Calculated properties

TiMnPdCd in Pmmm
functional: MS0
remark: doubtful: it includes the strain energy of another functional's geometry
ΔH_f: -0.23 eV atom⁻¹

WPt2SSe5 in #156
functional: r2SCAN+rVV10
ΔH_f: -0.37 eV atom⁻¹

AgPbTeF in #129
functional: SevenNet-l3i5 (machine-learned potential)
ΔH_f: -1.01 eV atom⁻¹

BaIn2 in P6/mmm
functional: SG4
ΔH_f: -0.43 eV atom⁻¹

Mn4FeAl5 in #123
functional: GGA-PBEsol
ΔH_f: -0.26 eV atom⁻¹

Co2Pt2Cu3 in C2/m
functional: MACE-MPA-0 (machine-learned potential)
ΔH_f: -0.01 eV atom⁻¹

NiTeO in P4/nmm
functional: DFT-LDA
remark: doubtful: it includes the strain energy of another functional's geometry
ΔH_f: -0.46 eV atom⁻¹

LiAg2BiSe4 in #82
functional: GGA-PBEsol
ΔH_f: -0.23 eV atom⁻¹

HfZrW2Se2Te6 in #6
functional: r2SCAN+rVV10
remark: doubtful: it includes the strain energy of another functional's geometry
ΔH_f: -0.49 eV atom⁻¹

Sc2AsTe in P63/mmc
functional: r²SCAN
ΔH_f: -1.57 eV atom⁻¹

SnZn2SeS2 in #12
functional: vdW-DF2
remark: doubtful: it includes the strain energy of another functional's geometry
ΔH_f: -0.46 eV atom⁻¹

In8P3Sb5 in #156
functional: PBEsol+D3(BJ)
remark: doubtful: it includes the strain energy of another functional's geometry
ΔH_f: 0.01 eV atom⁻¹

CoTa2Ge2 in C2/m
functional: GGA-PBEsol
ΔH_f: -0.35 eV atom⁻¹

CsRbK2Ca4P4 in #107
functional: GGA-PBEsol
ΔH_f: -0.80 eV atom⁻¹

Ni2PtAl3 in #65
functional: r2SCAN+rVV10
ΔH_f: -0.76 eV atom⁻¹

PbCd4Se5 in #82
functional: WC
remark: doubtful: it includes the strain energy of another functional's geometry
ΔH_f: -0.49 eV atom⁻¹

AgAuAl2S4 in #17
functional: PET-OMat-S+D3(BJ) (machine-learned potential)
ΔH_f: -0.74 eV atom⁻¹

BaCa2Al2Ga2 in #166
functional: SCAN+rVV10
remark: doubtful: it includes the strain energy of another functional's geometry
ΔH_f: -0.37 eV atom⁻¹

C28H26Ge2 in #2
functional: r2SCAN+D3(BJ)
ΔH_f: 0.01 eV atom⁻¹

RbK2Tl3I6 in #12
functional: MS2
remark: doubtful: it includes the strain energy of another functional's geometry
ΔH_f: -1.16 eV atom⁻¹

Mg3Y3PtCoAl in #174
functional: WC
remark: doubtful: it includes the strain energy of another functional's geometry
ΔH_f: -0.42 eV atom⁻¹

TiVB2 in #38
functional: GGA-PBEsol
ΔH_f: -0.89 eV atom⁻¹

GeSnO2Cl2 in #99
functional: DFT-LDA
ΔH_f: -1.31 eV atom⁻¹

B4N2PBi in #8
functional: HSE
remark: doubtful: it includes the strain energy of another functional's geometry
ΔH_f: 0.09 eV atom⁻¹

Sc4In3Te in #65
functional: DFT-LDA
remark: doubtful: it includes the strain energy of another functional's geometry
ΔH_f: -0.47 eV atom⁻¹

Na2Sb2SeS3 in #12
functional: HSE
ΔH_f: -0.66 eV atom⁻¹

ZrMoN2 in #156
functional: PET-OMat-S (machine-learned potential)
ΔH_f: -0.98 eV atom⁻¹

LaCuAuGe2 in #119
functional: r²SCAN
ΔH_f: -0.62 eV atom⁻¹

UGeS in P4/nmm
functional: r²SCAN
remark: doubtful
ΔH_f: -1.24 eV atom⁻¹

U2Co2Ga in P4/mbm
functional: rMS-RPBEl
remark: doubtful: it includes the strain energy of another functional's geometry
ΔH_f: -0.17 eV atom⁻¹

GaNi2Al in #225
functional: MS2
ΔH_f: -0.50 eV atom⁻¹

WSe2 in R-3m
functional: r2SCAN+rVV10
ΔH_f: -0.33 eV atom⁻¹
measured: WSe2 (P63/mmc): formation enthalpy -185.3 kJ/mol (298 K)